[r2SCANh] RuGe53 [#216]: mass density = 5.39 g/cc, energy above the lowest-energy combination of other phases = 40 meV/atom
[PBEsol] Ti2GeSi [P21/m]: bulk modulus K = 147 GPa